r2SCAN+rVV10 gives a surface Co atom (bonded to 7 Si, and to I of the adsorbate; 0.5 Å below the adsorbate-free surface's top heavy atom; one of 2 alike) beside reacted SiH2I2 (split into SiH2 (on Co and Si) and 2 × I (on Co and Si)) on adsorbate-free (111) surface of CoSi<sub>2</sub> with Si/Co/Si as its top three atomic layers (surface coverage 0.91 nm⁻²) (remark: other products may be lower) a shortest Co-Si bond distance of 2.24 Å, a d<sub>max</sub>(Co–Si) of 2.37 Å and a surface–adsorbate Co–I bond length of 2.62 Å.